First-principles data

compound  case  functional  remark  result
baddeleyite-type hafnium(IV) oxide  substitutional F impurity at the O site adjacent to a substitutional Sn impurity at the Hf site, global-minimum configuration found for each charge state  HSE06 hybrid DFT  not checked against measurements  lowest principal value of the elastic dipole (positive if it expands the crystal) (charge +1, Fermi level at the valence band top) -4.6 eV; middle principal value of the elastic dipole (positive if it expands the crystal) (charge +1, Fermi level at the valence band top) 1.8 eV; highest principal value of the elastic dipole (positive if it expands the crystal) (charge +1, Fermi level at the valence band top) 3.3 eV
4H-carborundum  N interstitial defect adjacent to an O interstitial defect, global-minimum configuration found for each charge state  DD-r²SCAN  not checked against measurements  lowest principal value of the elastic dipole (positive if it expands the crystal) (charge +2, Fermi level at the valence band top) 12.2 eV; middle principal value of the elastic dipole (positive if it expands the crystal) (charge +2, Fermi level at the valence band top) 13.4 eV; highest principal value of the elastic dipole (positive if it expands the crystal) (charge +2, Fermi level at the valence band top) 48.9 eV